Computed values

PBEsol gives MgZnRh2N2 (space group P4/mmm) a density ρ of 7.588 g/cm³, a mean NN distance of 1.998 Å, a lattice parameter a of 4.289 Å, a unit-cell edge length c of 3.848 Å and a mean bond length between the Zn site and its 4 nearest neighbours of 2.145 Å.

PBEsol+DMFT gives Ir₅Ni intermetallic (space group #123) ((110) plane strained biaxially by +1%) a largest lasting magnetic moment of any d shell in the paramagnetic regime of 0.147 μ_B, an instantaneous d-shell moment (maximum over sites) of 1.068 μ_B and a quasiparticle mass renormalization of 1.122.

SevenNet-l3i5 (machine-learned potential) predicts that In4BAs5 (space group Imm2) has a θ_D from elastic constants of 217.7 K.

PET-OMAD-S (machine-learned potential) predicts that InAl5As3Bi3 (space group P3m1) has a min. optical phonon freq. at Γ (imag. as negative) of 25.35 cm⁻¹, an isotropic average of the lattice thermal conductivity tensor at 300 K of 6.765 W/mK, a κ_L (⊥ c, 300 K) of 7.669 W/mK, a lattice contribution to the c-axis thermal conductivity at 300 K of 4.955 W/mK and an average κ_L at 300 K (isotopically pure) of 6.766 W/mK.

optB88-vdW predicts that LaPdCuZn (space group R3m) (-1.2% biaxial strain in the (11-20) plane) has a DOS within ~0.2 eV of E_F of 0.565 states/eV per atom, a mean magnitude of the group velocity on the Fermi surface of 5.202 10⁵ m/s, a strain energy E_s of 2.271 meV atom⁻¹ and a ⟨σ_∥⟩ (tension positive) of -1.434 GPa.

r²SCAN+D3(BJ) predicts that KRbRuS2Cl4 (space group I-4m2) has an average electron effective mass of 1.01 m_0.

r2SCAN gives Nb₅Pb intermetallic (space group #65) a DOS within ~0.2 eV of E_F of 0.794 states/eV per atom.

PET-OMAD-S (machine-learned potential) predicts that GeHfSe (space group #129) (remark: without LO-TO splitting) has a highest Γ-point phonon frequency of 212 cm⁻¹.